Computed values

Task: estimate the PW91 result for tetragonal HfZrC2 (space group P4/mmm, #123).
Answer: density of electronic states g(E) within roughly 0.2 eV on either side of the Fermi level 0.140 states/eV per atom

Q: What does PBE give for the (001) surface of monoclinic GeSiO4 (space group P2_1/c, #14) (4.7 Å film)?
A: The CBM depth below vacuum is 4.03 eV.

Q: What does PBE give for trigonal KRb2AgCr2O8 (space group P-3m1, #164)?
A: The max. Γ phonon freq. (computed cell) is 957.2 cm^-1 and the mixing energy relative to K3AgCr2O8 and Rb3AgCr2O8 in the P-3m1 structure is 8.610 meV per atom.

Task: estimate the r2SCAN+SOC result for the neutral point defect V_Pb (site 2 of 5) in triclinic Pb5SnS4Se2 (space group P1, #1) (36-atom cell, from the pure elements) (remark: doubtful: it includes the strain energy of another functional's geometry).
Answer: energy of formation 1.33 eV